Calculated properties

crystal & system & theory & remark & result \\
\hline
SiHOCH(CH$_3$)$_2$_ads → SiOCH(CH$_3$)$_2$_ads + H_ads on silicon-terminated TiSi$_2$(111) with the C54 structure & - & RPBE//rev-vdW-DF2 & - & barrier height from the adsorbed reactant to the transition state 0.71 eV \\
the reaction CCHC(C)CHCHCC* → CCHCCHCHCC* + C* on Ru(0001) & - & rev-vdW-DF2 & this method missed its lab check & barrier height from the adsorbed reactant to the transition state 1.20 eV \\
loss of one H atom from adsorbed CH$_3$NCH$_2$CHN(CH$_2$)CH$_3$ to the Co/Si-terminated CoSi(100) surface, leaving CH$_3$N(CH$_2$)CHCHNCH$_3$* and H* & - & RPBE//rev-vdW-DF2 & - & barrier height from the adsorbed reactant to the transition state 1.18 eV \\
elementary step Al(acac)(N(CH$_3$)$_2$)2* → Al(acac)(N(CH$_3$)$_2$)* + N(CH$_3$)$_2$* over IrAl(110) with mixed Al/Ir termination & acac: acetylacetonate & rev-vdW-DF2 & this method missed its lab check & barrier height from the adsorbed reactant to the transition state 0.73 eV; transition-state energy relative to the gas-phase reactant -1.92 eV \\
SiClOCH$_3$* → SiOCH$_3$* + Cl* on the Si-terminated NbSi$_2$(10-12) surface & - & rev-vdW-DF2 & this method missed its lab check & barrier height from the adsorbed reactant to the transition state 0.47 eV \\
the reaction CH2CC* → CH2* + C2* on N-terminated ε-TaN(10-11) & - & rev-vdW-DF2 & this method missed its lab check & barrier height from the adsorbed reactant to the transition state 1.44 eV \\
cyclo[CH$_2$CHCHCHCHCHCHCH]* → cyclo[CCHCH$_2$CHCHCHCHCH]* + H* on θ-CuAl$_2$(001) with Al termination & - & optB88-vdW//rev-vdW-DF2 & the same calculation in rev-vdW-DF2 missed its lab check; the surface itself rearranges & barrier height from the adsorbed reactant to the transition state 1.63 eV \\
surface reaction CHCCHCHC_ads → CHCCH_ads + CHC_ads over Cu(111) & - & rev-vdW-DF2 & this method missed its lab check & barrier height from the adsorbed reactant to the transition state 1.71 eV \\
elementary step WO$_2$(C$_2$H$_5$)Cl* + * → WO$_2$(C$_2$H$_4$)Cl* + H* on W(110) & - & RPBE//rev-vdW-DF2 & - & barrier height from the adsorbed reactant to the transition state 1.56 eV \\
CH$_2$CC* dissociation into CH$_2$C* and C* on the Al-terminated Al$_3$Ti(110) surface & - & optB88-vdW//rev-vdW-DF2 & the same calculation in rev-vdW-DF2 missed its lab check; the saddle has no imaginary mode on a rigid slab & barrier height from the adsorbed reactant to the transition state 0.97 eV \\
the reaction SiClN(C(CH3)(NCH3))(CH3)* → SiN(C(CH3)(NCH3))(CH3)* + Cl* on Ni-terminated δ-Ni2Si(100) (axes b < a < c) & - & RPBE//rev-vdW-DF2 & the surface itself rearranges & barrier height from the adsorbed reactant to the transition state 0.13 eV \\
dissociation of Mo(CO)4* into Mo(CO)3* and CO* on Mo/N-terminated β-Mo2N(001) & - & optB88-vdW//rev-vdW-DF2 & the same calculation in rev-vdW-DF2 missed its lab check; a bond is so stretched that an adsorbate may be little more than its pieces; a ligand is bound by another atom than usual; the saddle has no imaginary mode on a rigid slab & barrier height from the adsorbed reactant to the transition state 0.42 eV \\
the reaction C2H5* → CH3* + CH2* on Si-terminated CoSi2(111) & - & r2SCAN+rVV10//rev-vdW-DF2 & the same calculation in rev-vdW-DF2 missed its lab check & barrier height from the adsorbed reactant to the transition state 1.71 eV \\
the reaction SiHCl3* → SiHCl2* + Cl* on Mo(110) & - & optB88-vdW//rev-vdW-DF2 & the same calculation in rev-vdW-DF2 missed its lab check; the path may rise further; it probably has a faster way to split; only an estimate, as no saddle converged; further bonds break past the saddle & barrier height from the adsorbed reactant to the transition state 0.12 eV; transition-state energy relative to the gas-phase reactant -0.54 eV \\
SiI$_2$OH(a) → SiIOH(a) + I(a) on the Si-terminated (112) face of the tetragonal polymorph of MoSi$_2$ & - & optB88-vdW//rev-vdW-DF2 & the same calculation in rev-vdW-DF2 missed its lab check & barrier height from the adsorbed reactant to the transition state 0.10 eV \\
reaction Ir(MeCp)(chd)* → Ir(chd)* + (MeCp)* on Ir(211) & chd: 1,3-cyclohexadiene & r2SCAN+rVV10//rev-vdW-DF2 & the same calculation in rev-vdW-DF2 missed its lab check & barrier height from the adsorbed reactant to the transition state 0.87 eV; transition-state energy relative to the gas-phase reactant -4.71 eV \\
reaction Rh(Cp)* → Rh* + (Cp)* on Rh(111) & - & optB88-vdW//rev-vdW-DF2 & the same calculation in rev-vdW-DF2 missed its lab check; DFT didn't follow the whole path & barrier height from the adsorbed reactant to the transition state 0.76 eV \\
the reaction TiBr* → Ti* + Br* on N/Ti-terminated TiN(100) & - & rev-vdW-DF2 & this method missed its lab check & barrier height from the adsorbed reactant to the transition state 0.97 eV \\
elementary step CH$_3$C(O)CHC(CH$_2$)O* + * → CH$_2$C(O)CHC(CH$_2$)O* + H* on Co(0001) & - & RPBE//rev-vdW-DF2 & - & barrier height from the adsorbed reactant to the transition state 0.90 eV \\
the reaction AlBrCl2* → AlCl2* + Br* on Al/Sc-terminated Al3Sc(111) & - & optB88-vdW//rev-vdW-DF2 & the same calculation in rev-vdW-DF2 missed its lab check & barrier height from the adsorbed reactant to the transition state 0.10 eV; transition-state energy relative to the gas-phase reactant -1.89 eV \\
the reaction C2H2* → 2 CH* on Si-terminated TaSi2(10-12) & - & r2SCAN+rVV10//rev-vdW-DF2 & the same calculation in rev-vdW-DF2 missed its lab check & barrier height from the adsorbed reactant to the transition state 0.84 eV; transition-state energy relative to the gas-phase reactant -2.01 eV \\
loss of one H atom from adsorbed SiH$_3$I to the Ni/Si-terminated NiSi(111) surface, leaving SiH$_2$I* and H* & - & RPBE//rev-vdW-DF2 & DFT didn't follow the whole path; the reactant is unbound in this method, so this means little & barrier height from the adsorbed reactant to the transition state 0.31 eV \\
reaction chd* → cyclo[CH2CHCHCHCHCH]* + H* on Al-terminated RuAl(100) & chd: 1,3-cyclohexadiene & rev-vdW-DF2 & this method missed its lab check; the program warned about an electronic state & barrier height from the adsorbed reactant to the transition state 1.09 eV; transition-state energy relative to the gas-phase reactant -0.66 eV \\
AlClI* → AlI* + Cl* on the Al-terminated Al$_3$Ta(110) surface & - & r2SCAN+rVV10//rev-vdW-DF2 & the same calculation in rev-vdW-DF2 missed its lab check; the top lies below the separated reactants or products & barrier height from the adsorbed reactant to the transition state 0.60 eV \\